{"formula": "(010)-oriented β-Ga2O3 with a hydroxylated surface (terminal OH: 5.8 × 10¹⁴ cm⁻², bridging OH: 5.8 × 10¹⁴ cm⁻²)", "case": "surface Ga atom (bonded to 5 O, and to N of the adsorbate; 1.7 Å below the adsorbate-free surface's top heavy atom) beside the adsorbed product of the step O-H* + Zr(NMe2)4 → O-Zr(NMe2)3* + HNMe2, adsorbate coverage of 0.73 per nm²", "xc": "HSE06 ΔSCF on r²SCAN+rVV10 geometries", "remark": "its lab check passed, but had no case like this; the product may have lower forms", "ΔBE(Ga 2p3/2) vs. the substrate peak [eV]": -0.41}
{"formula": "clean GaN(10-10) slab", "case": "surface Ga atom (bonded to 3 N, and to C of the adsorbate; 0.1 Å above the adsorbate-free surface's top heavy atom) beside intact adsorbed CO, adsorbate coverage of 1.01 per nm²", "xc": "HSE06 ΔSCF on r²SCAN+rVV10 geometries", "remark": "its lab check passed, but had no case like this", "ΔBE(Ga 2p3/2) vs. the substrate peak [eV]": 0.44}
{"formula": "clean In0.5Ga0.5As(110) slab", "case": "surface Ga atom (bonded to 3 As, and to P of the adsorbate; 0.6 Å below the adsorbate-free surface's top heavy atom) beside intact adsorbed PH3, adsorbate coverage of 0.69 per nm²", "xc": "PBEsol ΔSCF on r²SCAN+rVV10 geometries", "remark": "its lab check passed, but had no case like this; the alloy is an ordered stand-in", "ΔBE(Ga 2p3/2) vs. the substrate peak [eV]": 0.08}